Simulation summary

thermal ALD of NiSi on Ni/Si-terminated NiSi(111) from Ni(iPr-dad)2, then SiCl4, then H2, doses: 10 Pa for 2 s then 100 Pa for 10 s then 100 Pa for 10 s, with 5 s purges, iPr-dad: 1,4-diisopropyl-1,4-diazabutadiene | a mean-field microkinetic model on rev-vdW-DF2 (worse than guessing on published processes) (remark: this model missed its lab check; growth from the precursor alone may be false; the model has no sink for the precursor's carbon, so any that stays limits growth; self-limited growth, off the film's composition) | net number of Ni atoms deposited per unit area per cycle at 400 °C: 0.81 atoms/nm² | net number of Si atoms deposited per unit area per cycle at 400 °C: 0.40 atoms/nm²